{"formula": "OH-covered a-SiO2 with 4.1 OH nm⁻²", "case": "reaction O-H* + O-GeF3* → (O)2GeF2* + HF (later ligand exchange; following O-H* + GeF4 → O-GeF3* + HF; the grafted Ge is bonded to one O and one OH of the surface), 1.45 nm² surface cell", "xc": "transition-state theory on rev-vdW-DF2//r2SCAN+rVV10", "remark": "r2SCAN+rVV10 missed its lab check on barriers; one patch of a glass that a learned potential made", "log10[k(100 °C)/s⁻¹]": 2.1, "log10[k(200 °C)/s⁻¹]": 4.3, "log10[k(300 °C)/s⁻¹]": 5.7, "log10[k(400 °C)/s⁻¹]": 6.7}